Simulation summary

compound	space group	case	theory	remark	theoretical widest gap near the Fermi level [eV]
Na2Cu2TeO6	C2/m, No. 12	neutral H at an interstitial site, 33-atom supercell	PBEsol0	doubtful	2.034